Simulation summary

Calculations on HfZrO4 (Cmmm) with LDA yield a harmonic mean of the directional hole effective masses of 1.915 m_0.
With PBEsol, we obtain for Li2MgGeO4 (C2/m) (remark: doubtful) a harmonic mean of the directional hole effective masses of 1.190 m_0.
With PBEsol, we obtain for GaAlB2N4 (Cm) (-1% biaxial strain in the (100) plane) a harmonic mean of the directional hole effective masses of 0.762 m_0, a strain-induced change in total energy of 3.248 meV per atom and a ⟨σ_∥⟩ (tension positive) of -6.145 GPa.
Calculations on a free-standing 2D crystal of indium(III) bromide (InBr3) with PBE (remark: doubtful) yield a harmonic mean of the directional hole effective masses of 1.132 m_0.
With PBEsol, we obtain for trigonal GaAl2N3 (P3m1, #156) (+1% biaxial strain in the (0001) plane, other dimensions held) a harmonic mean of the directional hole effective masses of 0.724 m_0, a strain-induced change in total energy of 3.178 meV per atom and a ⟨σ_∥⟩ (tension positive) of 4.812 GPa.
With LDA, we obtain for rock-salt lithium iodide a harmonic mean of the directional hole effective masses of 0.709 m_0.
With PBE, we obtain for monoclinic hafnium silicate (HfSiO4) (C2, #5) a harmonic mean of the directional hole effective masses of 1.587 m_0.
With PBE+D4, we obtain for cubic double perovskite Sr2AlSbO6 (+2.25% uniaxial strain along [110]) a harmonic mean of the directional hole effective masses of 0.989 m_0, a strain-induced change in total energy of 4.897 meV per atom and an applied uniaxial stress (σ > 0 for tension) of 5.653 GPa.